First-principles data

According to r2SCAN+rVV10, orthorhombic CdLi2Se4Sn [Pmn2_1] has a crystal density of 4.51 g/cm³, an energy relative to competing phases of -20 meV per atom and a cohesive energy per atom of 3.27 eV atom⁻¹. When CdLi2Se4Sn (orthorhombic) is measured, the density is 4.511 g/cm³ (calculated from X-ray cell).

According to r2SCAN, Pt5InAs [P4/mmm] has a crystal density of 16.84 g/cm³, an energy relative to competing phases of -9 meV per atom, a cohesive energy per atom of 5.21 eV atom⁻¹ and a density of states at the Fermi level of 0.13 per eV per atom.

According to r2SCAN+rVV10, tetragonal cesium tin bromide [P4/mbm] has a crystal density of 4.29 g/cm³, an energy relative to competing phases of 1 meV per atom and a cohesive energy per atom of 3.09 eV atom⁻¹.

According to r2SCAN, tetragonal Cu9Se6Tl2 [P422] has a crystal density of 7.57 g/cm³, an energy relative to competing phases of 49 meV per atom, a cohesive energy per atom of 3.39 eV atom⁻¹ and a density of states at the Fermi level of 0.35 per eV per atom.

According to r2SCAN, high-temperature clinoenstatite (magnesium metasilicate) [C2/c] has a crystal density of 3.10 g/cm³, an energy relative to competing phases of 7 meV per atom and a cohesive energy per atom of 6.04 eV atom⁻¹. In the lab, MgSiO3 (enstatite, orthorhombic, Pbca) shows a density of 3.21 g/cm³.

According to r2SCAN, tetragonal CaFeIrSi2 [I-4m2] (no spin) has a crystal density of 7.15 g/cm³, a cohesive energy per atom of 5.29 eV atom⁻¹ and a density of states at the Fermi level of 0.67 per eV per atom.

At the r2SCAN+rVV10 level, monoclinic As2S2Te [P2_1/c] shows a crystal density of 4.38 g/cm³, an energy relative to competing phases of 10 meV per atom and a cohesive energy per atom of 3.08 eV atom⁻¹.

At the r2SCAN+rVV10 level, LuPS4 [P-1] shows a crystal density of 4.03 g/cm³, an energy relative to competing phases of -70 meV per atom and a cohesive energy per atom of 4.57 eV atom⁻¹.

At the PBE level, hexagonal AsRhSc [P-62m] shows a crystal density of 7.43 g/cm³, an energy relative to competing phases of -117 meV per atom, a cohesive energy per atom of 5.38 eV atom⁻¹ and a density of states at the Fermi level of 0.83 per eV per atom.

At the r2SCAN+rVV10 level, hexagonal CsHf2N3 [P6_3/mmc] shows a crystal density of 9.75 g/cm³, an energy relative to competing phases of -25 meV per atom and a cohesive energy per atom of 6.32 eV atom⁻¹.

At the PBEsol level, tetragonal InIrSn [P4/nmm] shows a crystal density of 11.15 g/cm³ and a density of states at the Fermi level of 0.52 per eV per atom.

According to r2SCAN, antiperovskite Fe3SnC [Pm-3m] has a crystal density of 8.17 g/cm³, an energy relative to competing phases of 171 meV per atom, a cohesive energy per atom of 4.80 eV atom⁻¹ and a density of states at the Fermi level of 0.42 per eV per atom.

According to r2SCAN, tetragonal Ir2NiRh [I-4m2] has a crystal density of 17.09 g/cm³, an energy relative to competing phases of 17 meV per atom, a cohesive energy per atom of 6.09 eV atom⁻¹ and a density of states at the Fermi level of 1.09 per eV per atom.

According to PBE, L21 Cu2InLa has a crystal density of 7.69 g/cm³, an energy relative to competing phases of 45 meV per atom, a cohesive energy per atom of 3.68 eV atom⁻¹ and a density of states at the Fermi level of 0.40 per eV per atom.

At the r2SCAN level, monoclinic Ca3O6Y2 [C2/m] shows a crystal density of 3.96 g/cm³ and a cohesive energy per atom of 6.29 eV atom⁻¹.

According to r2SCAN+rVV10, cubic BiNbRu [F-43m] has a crystal density of 10.94 g/cm³, an energy relative to competing phases of 51 meV per atom and a cohesive energy per atom of 5.49 eV atom⁻¹.